First-principles data

BiCdO2Cl (P21/m) was studied in r²SCAN+rVV10, where its energy of formation equals -1.4 eV/atom.
Within r²SCAN+rVV10, the B19 TiAu(100) surface (Pmma) is found to have a surface energy of 1.9 J/m2.
Within r2SCAN, Na2ZnO2 (Pbcn) is found to have a calculated band gap of 2.1 eV.
Within r2SCAN, NaIrS2 (R-3m) is found to have a volume of 18 Å³/atom.
Within r2SCAN, CdZn26S27 (F-43m) is found to have an energy of formation of -1.0 eV/atom.
Within our DFT code (PBEsol), Si(001) + 1 B + 1 Ge + 1 Si (structure 385897) is found to have an energy from the start of -0.39 eV.
Within r²SCAN+rVV10, Pd2Pb2Ge (Pnnm) is found to have an energy of formation of -0.3 eV/atom.
Within r2SCAN, SmPdAl (Pnma) (remark: 4f levels left out) is found to have a calculated band gap of 0.0 eV.
Within r2SCAN, Ba2RhPt2 (Cmce) is found to have a volume of 25 Å³/atom.
4H-SiC, doped with 10^19.6 cm⁻³ Al, grown at 1800 °C with anion share 1 and 10^−1 bar of hydrogen, annealed at 1200 °C was studied in VASP (PBEsol with hybrid band edges) (remark: hydrogen from H2 or its compound with the anion, whichever gives it the lower chemical potential; in holes, at the solubility limit), where its log10 of the doping limit per cm³ equals 17.36.
Within r2SCAN, RbBF4 (P-43m) is found to have a density of 2.99 g/cm³ and a cohesive energy of 4.98 eV/atom.
Within r²SCAN+rVV10, tetragonal BaCoS2 is found to have a density of 4.89 g/cm³ and a cohesive energy of 4.76 eV/atom.
NaNi3O6 (Cm) was studied in r²SCAN+U, where its energy of formation equals -1.0 eV/atom.
the KNaThP2(01-14) surface (P-3m1) was studied in r²SCAN+rVV10, where its surface energy equals 0.5 J/m2.
Within r2SCAN, the YRu2Si2(001) surface (I4/mmm) is found to have a surface energy of 1.6 J/m2.
Within PBE, the LiBaPtGe(100) surface (P21/m) is found to have a surface energy of 0.4 J/m2.
Ca3Y2Ni7 (P-3m1) was studied in r2SCAN, where its energy of formation equals -0.1 eV/atom.
rock salt LaN (Fm-3m) was studied in PBE, where its density equals 6.78 g/cm³, its cohesive energy equals 6.03 eV/atom and its states at Fermi level equals 0.04 per eV per atom. In experiments on it, the density is 6.813 g/cm³ (X-ray) and the cohesive energy is 289 kcal/mol, or 6.27 eV per atom (six-coordinate structure).
TlBiO2(NO3)2 (I212121) was studied in HSE06, where its calculated least direct gap equals 2.75 eV.
Within r2SCAN, CmNiSi3 (I4mm) is found to have a density of 8.13 g/cm³, an energy above competing phases of 45 meV/atom, a cohesive energy of 5.08 eV/atom and a states at Fermi level of 0.23 per eV per atom.
GaIn[Co(CN)6]2 at +1% strain was studied in r²SCAN-D4, where its density equals 1.92 g/cm³ and its largest sphere that fits equals 3.74 Å.
RbPd2 (Fd-3m) was studied in r²SCAN+rVV10, where its energy of formation equals 0.1 eV/atom.
Dy3Ni6Si2 (Im-3m) was studied in r2SCAN, where its energy of formation equals -0.7 eV/atom.
CaAu2S2 (I41/amd) was studied in HSE06, where its calculated least direct gap equals 2.08 eV.
TbPdSb2 (P4/nmm) was studied in r2SCAN (remark: 4f levels left out), where its calculated band gap equals 0.0 eV.
Within r2SCAN, Al4SiO4 (Cmc21) is found to have an energy of formation of -2.3 eV/atom.
the CsRhPtPb2(001) surface (I-4m2) was studied in PBE, where its surface energy equals 0.2 J/m2.
Within r2SCAN, U2Sn5Bi (Pmmm) is found to have a volume of 26 Å³/atom.
four-coordinate vacancy with Sc and Hf neighbors in Y2O3 (Δμ(O) = −2 eV) was studied in VASP (PBEsol, Makov-Payne), where its depth of the first electron equals 2.09 eV, its relaxation energy of the first electron equals 0.909 eV, its correlation energy U equals 0.649 eV and its binding energy equals -0.185 eV.
SrOsO5 (P212121) was studied in HSE06, where its calculated band gap equals 2.9 eV.
AuO (C2/m) was studied in r2SCAN, where its volume equals 16 Å³/atom.
Within r2SCAN, Co2TaSn (Fm-3m) is found to have an energy of formation of -0.1 eV/atom.